a-In-Ga-O (cation ratio In:Ga = 1:2), Ga atom (bonded to 5 O; 3.55 Å from the defect) at an O vacancy holding one H (charge +1; as H on metal; the missing O was bonded to 1 In and 2 Ga; nearest metals Ga at 1.7 Å, In at 2.2 Å, Ga at 2.4 Å, In at 3.2 Å and Ga at 3.6 Å) by r2SCAN (remark: not checked against measurements; a learned potential made the glass; without the cell's charged background, about 0.2 eV higher per unit of positive charge; with the core hole its sign may differ) -> initial-state Ga 1s binding-energy shift (relative to its element's mean in the defect-free film) 0.40 eV, initial-state Ga 1s binding-energy shift (relative to the same atom without the defect) 0.17 eV